DFT results

r2SCAN+rVV10 run on 5-layer stack of GaSe in AbbA BccB AbbA BccB AbbA stacking, sites lettered from the bottom, anions in capitals (remark: not checked against measurements) finished: difference in mean electrostatic potential at the atomic sites (layer 5 minus layer 4, counted from the bottom) = 11.2 mV, charge transfer (CT) in electrons from lower layer 4 to upper layer 5 = -0.61 ×10¹² cm⁻²